First-principles data

1. YScCO (space group P6_3mc): SevenNet-l3i5 (machine-learned potential) isotropic shear modulus μ (Hill approximation) 58.79 GPa, E_VRH 151.8 GPa, C11 192.6 GPa, C12 68.25 GPa, C13 83.22 GPa, C33 244.8 GPa
2. BI3 (space group P63/m), at 8 GPa: LDA isotropic shear modulus μ (Hill approximation) 28.06 GPa, E_VRH 71.74 GPa, C11 109.5 GPa, C12 33.36 GPa, C13 29.28 GPa
3. Zr6IrBiSb (space group P-62m): PET-OMat-S (machine-learned potential) isotropic shear modulus μ (Hill approximation) 48.50 GPa, E_VRH 126.6 GPa, maximum phonon frequency at Γ (simulation cell) 218.2 cm⁻¹, total energy with respect to the P-6-ordered phase 0.565 meV/atom, Voigt-Reuss-Hill Poisson ratio ν_VRH 0.305, polycrystalline longitudinal sound velocity 4.434 km/s
4. Na3TaSeTe3 (space group R3m): GGA-PBEsol isotropic shear modulus μ (Hill approximation) 5.56 GPa, E_VRH 15.22 GPa, C11 26.27 GPa, C12 15.58 GPa, C13 14.31 GPa
5. MgSc2HfO6 (space group P-6m2): SevenNet-l3i5 (machine-learned potential) isotropic shear modulus μ (Hill approximation) 27.90 GPa, E_VRH 79.18 GPa, C11 227.1 GPa, C12 217.3 GPa, C13 92.27 GPa, C33 234.1 GPa
6. delta-Pd2Al3 (space group P-3m1): PET-OMat-S (machine-learned potential) isotropic shear modulus μ (Hill approximation) 61.75 GPa, E_VRH 159.2 GPa, C11 200.7 GPa, C12 87.95 GPa, C13 77.48 GPa, C33 245.0 GPa
7. La12AlSn3 (space group P4/mmm): MACE-MPA-0 (machine-learned potential) isotropic shear modulus μ (Hill approximation) 23.46 GPa, E_VRH 58.37 GPa, C11 58.20 GPa, C12 28.33 GPa, C13 27.57 GPa, C33 58.50 GPa
8. La2PtNi3 (space group R-3m): MACE-MPA-0 (machine-learned potential) isotropic shear modulus μ (Hill approximation) 29.09 GPa, E_VRH 79.85 GPa, C11 152.3 GPa, C12 84.76 GPa, C13 81.05 GPa, C33 141.3 GPa
9. HfTaMn2 (space group I4_1/amd): PET-OMat-S (machine-learned potential) isotropic shear modulus μ (Hill approximation) 70.11 GPa, E_VRH 186.6 GPa, maximum phonon frequency at Γ (simulation cell) 254.3 cm⁻¹, total energy with respect to the P4/mmm-ordered phase 4.402 meV/atom, Voigt-Reuss-Hill Poisson ratio ν_VRH 0.331, polycrystalline longitudinal sound velocity 4.621 km/s
10. AgSbSe2 (silver antimony selenide) (space group R-3m): r²SCAN isotropic shear modulus μ (Hill approximation) 21.64 GPa, E_VRH 58.38 GPa, C11 105.4 GPa, C12 48.15 GPa, C13 50.23 GPa, C33 78.27 GPa
11. Cd3Zn4SSe6 (space group Cm): Stillinger-Weber (force field) isotropic shear modulus μ (Hill approximation) 31.80 GPa, E_VRH 81.89 GPa, Voigt-Reuss-Hill Poisson ratio ν_VRH 0.288, polycrystalline longitudinal sound velocity 4.452 km/s, shear sound speed (polycrystalline) 2.431 km/s, Debye temperature derived from elastic moduli 278.5 K
12. Rb2NaCrI6 (space group P-3m1): SevenNet-l3i5 (machine-learned potential) isotropic shear modulus μ (Hill approximation) 2.94 GPa, E_VRH 7.54 GPa, C11 12.93 GPa, C12 4.56 GPa, C13 1.44 GPa, C33 12.19 GPa